Calculations on the (110) surface of Cu3NbTe2S2 [Cmm2] with r2SCAN+rVV10 yield an EA (semi-local DFT) of 3.37 eV and an ionisation potential from a semi-local functional of 4.49 eV.
With r2SCAN+rVV10, we obtain for the (0001) surface of HgAl2Se2 [R-3m] (remark: from the mean of two faces 0.3 eV apart) an EA (semi-local DFT) of 4.25 eV and an ionisation potential from a semi-local functional of 5.70 eV.
Calculations on a (11-20) slab of rhombohedral Ba<sub>4</sub>Nb<sub>2</sub>WO<sub>12</sub> [R3m, No. 160] with r2SCAN+rVV10 (remark: a learned potential puts a cut that couldn't be used 0.38 J/m² lower) yield an EA (semi-local DFT) of 3.47 eV and an ionisation potential from a semi-local functional of 6.68 eV.
With r2SCAN+rVV10, we obtain for a (110) slab of tetragonal ordered AlSb<sub>0.5</sub>P<sub>0.5</sub> [I-42d, No. 122] an EA (semi-local DFT) of 3.95 eV and an ionisation potential from a semi-local functional of 5.41 eV.
With r2SCAN+rVV10, we obtain for the (010) surface of NbO2F [Cc] (remark: a learned potential puts a cut that couldn't be used 0.06 J/m² lower) an EA (semi-local DFT) of 5.62 eV and an ionisation potential from a semi-local functional of 8.63 eV.
Calculations on a (11-20) slab of rhombohedral CdIn<sub>4</sub>Sb<sub>4</sub>Se [R3m, No. 160] with r2SCAN+rVV10 yield an EA (semi-local DFT) of 4.45 eV and an ionisation potential from a semi-local functional of 4.64 eV.
With r2SCAN meta-GGA, we obtain for a (0001) slab of trigonal Cd<sub>4</sub>Ta<sub>2</sub>O<sub>9</sub> [P-3c1, No. 165] an EA (semi-local DFT) of 2.87 eV and an ionisation potential from a semi-local functional of 5.70 eV.
Calculations on the (110) surface of AgInTeSe [I212121] with r2SCAN+rVV10 yield an EA (semi-local DFT) of 4.86 eV and an ionisation potential from a semi-local functional of 5.40 eV.
With r2SCAN meta-GGA, we obtain for a (110) slab of cubic BP an EA (semi-local DFT) of 4.27 eV and an ionisation potential from a semi-local functional of 5.68 eV.
With r2SCAN meta-GGA, we obtain for a (100) slab of β-NaAlO<sub>2</sub> (remark: about 0.5 eV less on a face of like energy) an EA (semi-local DFT) of 1.75 eV and an ionisation potential from a semi-local functional of 6.38 eV.
With r2SCAN+rVV10, we obtain for the (001) surface of TlScO2 [Pmmn] an EA (semi-local DFT) of 3.83 eV and an ionisation potential from a semi-local functional of 4.63 eV.
With r2SCAN+rVV10, we obtain for a (010) slab of orthorhombic SiTe [Cmc2<sub>1</sub>, No. 36] an EA (semi-local DFT) of 4.02 eV and an ionisation potential from a semi-local functional of 4.68 eV.
Calculations on a (010) slab of monoclinic BiMgCrO<sub>5</sub> [P2<sub>1</sub>/c, No. 14] with r2SCAN+rVV10 yield an EA (semi-local DFT) of 4.85 eV and an ionisation potential from a semi-local functional of 4.99 eV.
With r2SCAN meta-GGA, we obtain for a (001) slab of tetragonal Hf<sub>3</sub>SiO<sub>8</sub> [I-42m, No. 121] (remark: about 0.4 eV less on a face of like energy) an EA (semi-local DFT) of 2.92 eV and an ionisation potential from a semi-local functional of 8.06 eV.
Calculations on a (111) slab of half-Heusler TiNiSn with r2SCAN+rVV10 (remark: from the mean of two faces 0.6 eV apart) yield an EA (semi-local DFT) of 3.64 eV and an ionisation potential from a semi-local functional of 4.18 eV.
With r2SCAN meta-GGA, we obtain for a (101) slab of orthorhombic CaNb<sub>3</sub>O<sub>6</sub> [Immm, No. 71] an EA (semi-local DFT) of 3.04 eV and an ionisation potential from a semi-local functional of 3.23 eV.